DFT results

bilayer of MoSSe (S-Mo-Se from the bottom) on MoSe2 midway between AbA BaB and AbA CbC stacking, atomic planes listed from the bottom, A/B/C for anions, layers strained to share one in-plane unit cell by optB86b-vdW (remark: not checked against measurements; sensitive to the choice of valence shells) → energy relative to AbA BaB stacking 21.19 meV per unit cell, interlayer spacing between the facing atomic planes 3.221 Å
bilayer of WSSe (S-W-Se from the bottom) on MoSSe (S-Mo-Se from the bottom) in AbA AcA stacking, atomic planes listed from the bottom, A/B/C for anions, layers strained to share one in-plane unit cell by r²SCAN+rVV10 (remark: not checked against measurements) → energy relative to AbA BaB stacking 69.18 meV per unit cell, interlayer spacing between the facing atomic planes 3.767 Å, electrostatic potential step (vacuum above minus below) 1427.3 mV
an antiparallel bilayer of MoS2 with its upper layer shifted 1/6 of the cell's long diagonal from AbA AcA stacking, sites lettered from the bottom, anions in capitals, AbA BaB is at 1/3 by r²SCAN+rVV10 (remark: not checked against measurements) → energy relative to AbA BaB stacking 43.01 meV per unit cell, interlayer spacing between the facing atomic planes 3.445 Å
a bilayer of H-MoSTe (Te-Mo-S from the bottom) on WSe2 midway between AbA BaB and AbA CbC stacking, sites lettered from the bottom, anions in capitals, strained to a common lattice by RPA@PBEsol on r²SCAN+rVV10 geometries (remark: not checked against measurements; sensitive to the layer spacing, which this method didn't relax) → energy relative to AbA BaB stacking 27.89 meV per unit cell
an antiparallel bilayer of WS2 on MoS2 in AbA CbC stacking, sites lettered from the bottom, anions in capitals, strained to a common lattice by r²SCAN+rVV10 (remark: not checked against measurements) → energy relative to AbA BaB stacking 16.26 meV per unit cell, interlayer spacing between the facing atomic planes 3.194 Å, electrostatic potential step (vacuum above minus below) 29.5 mV, interlayer shear mode of rigid layers 14.6 cm-1, interlayer breathing mode of rigid layers 30.4 cm-1, electron transfer from the lower layer to the upper -0.86 ×10¹² cm⁻²
bilayer of MoSSe (Se-Mo-S from the bottom) on WSe2 with its upper layer shifted 7/12 of the cell's long diagonal from AbA AcA stacking, sites lettered from the bottom, anions in capitals, strained to a common lattice, AbA BaB is at 1/3 by r²SCAN+rVV10 (remark: not checked against measurements) → energy relative to AbA BaB stacking 26.05 meV per unit cell, interlayer spacing between the facing atomic planes 3.424 Å, electrostatic potential step (vacuum above minus below) -753.3 mV
bilayer of WSSe (Se-W-S from the bottom) on WSSe (S-W-Se from the bottom) with its upper layer shifted 5/6 of the cell's long diagonal from AbA AcA stacking, sites lettered from the bottom, anions in capitals, AbA BaB is at 1/3 by r²SCAN+rVV10 (remark: not checked against measurements) → energy relative to AbA BaB stacking 48.71 meV per unit cell, interlayer spacing between the facing atomic planes 3.663 Å
antiparallel bilayer of MoSe2 on WSe2 with its upper layer shifted 5/12 of the cell's long diagonal from AbA AcA stacking, sites lettered from the bottom, anions in capitals, strained to a common lattice, AbA BaB is at 1/3 by r²SCAN+rVV10 (remark: not checked against measurements) → energy relative to AbA BaB stacking 10.60 meV per unit cell, interlayer spacing between the facing atomic planes 3.325 Å, electrostatic potential step (vacuum above minus below) -32.5 mV
a bilayer of H-MoSTe (Te-Mo-S from the bottom) on MoSe2 in AbA AcA stacking, sites lettered from the bottom, anions in capitals, strained to a common lattice by rev-vdW-DF2 (remark: not checked against measurements; sensitive to the choice of valence shells) → energy relative to AbA BaB stacking 81.86 meV per unit cell, interlayer spacing between the facing atomic planes 3.921 Å